First-principles data

Q: What does LAK on r²SCAN geometries give for an In atom (bonded to 5 O; 3.28 Å from the defect) at interstitial H (charge -1; as a hydroxyl; nearest metals In at 2.6 Å, Ga at 2.6 Å, Ga at 3.1 Å, In at 3.3 Å and Ga at 3.4 Å) in underdense amorphous InGaZnO4 of density 5.53 g/cm³ (remark: such values missed their lab check, which had only other elements; a learned potential made the glass; metals trap two of the electrons, and in HSE06 such forms are almost never as stable as charge +1)?
A: The ¹¹⁵In NMR quadrupolar coupling parameter C_Q is 322 MHz.